At the HSE06 level, tetragonal Cu$_2$BeGeSe$_4$ [I-42m, tetragonal] shows a calculated band gap of 0.73 eV.
At the r²SCAN+rVV10 level, ScSn6Te8 [R-3] shows a bulk modulus of 22 GPa.
At the RPA, on RPBE's structures level, the monoclinic Sc$_2$TiN$_3$(111) surface [C2/m, monoclinic] (sites: 1) shows an adsorption energy of O in the RPA of -1.85 eV.
At the the study of doping limits (r²SCAN+rVV10, against HSE06's band edges) level, orthorhombic Sc$_2$TeS$_2$ [Immm, orthorhombic] shows a n-type doping limit below the conduction-band bottom of -0.24 eV, a p-type doping limit above the valence-band top of 0.40 eV and a higher doping limit of 0.40 eV.
At the r²SCAN level, β-trilithium vanadate shows a shear modulus of 36 GPa and a Young's modulus of 93 GPa.
At the r²SCAN level, the (103) surface of TiV2 [I4/mmm] shows an adsorption energy of OH by r2SCAN of -2.614 eV.
According to r²SCAN, rhombohedral Sr$_2$Au$_6$Si$_3$ [R-3c, rhombohedral] has a shear modulus of 29 GPa and a Young's modulus of 78 GPa.
According to r²SCANh, monoclinic Ag$_8$Cd$_{16}$Ga$_7$AlS$_{32}$ [Cm, monoclinic] has a formation energy of -0.78 eV per atom.
According to r²SCAN, for its lowest face, orthorhombic Nb$_2$BN [Cmcm, orthorhombic] has a surface energy of 1.69 J/m² and a work function of 2.85 eV.
At the r²SCAN+rVV10 level, cubic Zn$_4$TeSe$_3$ [P-43m, cubic] shows a bulk modulus of 63 GPa.
According to r²SCAN, orthorhombic TaSbO$_4$ [Pnna, orthorhombic] has a net magnetic moment of 0.00 μB per atom.
At the r²SCAN level, the (130) surface of Sr3Bi2O [Cmcm] shows a surface energy of 0.47 J/m².
According to r²SCAN, K2AsP2 [Fddd] has a holes' distance to the next band at their edge of 0.21 eV.
According to HSE06, orthorhombic SrZnSiS$_4$ [Ama2, orthorhombic] has a net magnetic moment of 0.00 μB per atom.
According to PBEsol, rhombohedral Th$_2$SbP [R-3m, rhombohedral] has a shear modulus of 44 GPa and a Young's modulus of 115 GPa.
According to r²SCAN, tetragonal Pd$_5$Se$_4$ [I4/m, tetragonal] has a density of 8.39 g/cm³, an energy above competing phases of 100 meV/atom, a cohesive energy of 3.66 eV/atom and a states at Fermi level of 0.54 per eV per atom.